Simulation summary

| Formula | Symmetry | Method | Result |
|---|---|---|---|
| ScInAlN3 | P3m1 | HSE06 | calculated widest gap near the Fermi level 2.901 eV; calculated gap between filled and empty levels 2.901 eV |
| NbTaSi2 | Pmm2 | vdW-DF | density of states within about 0.4 eV of the Fermi level 0.479 states/eV per atom |